Computed values

r²SCAN+U predicts that Cr3P4O14 (space group P21/c) has a magnetisation of 0.47 T and a spin polarisation at Fermi level of 100 %.

DFT-r2SCAN gives AlCu6Sr (space group Immm) a plasma frequency of 5.80 eV, a rms Fermi velocity of 7.51 ×10⁵ m/s, a resistivity times mean free path of 11.5 ×10⁻¹⁶ Ω m², a lowest plasma frequency of 4.30 eV, a highest plasma frequency of 7.04 eV and a resistivity times mean free path along best axis of 8.18 ×10⁻¹⁶ Ω m².

DFT-r2SCAN predicts that Pt3Hf7 (space group P63mc) has a states at Fermi level with spin-orbit coupling of 0.86 per eV per atom and a cohesive energy with spin-orbit coupling of 6.50 eV/atom.

DFT-r2SCAN gives Sn3CuTi12 (space group Pmmm) a nearest neighbours (Ti–Ti) of 2.42 Å, a nearest neighbours (Ti–Cu) of 2.77 Å and a nearest neighbours (Ti–Sn) of 2.89 Å.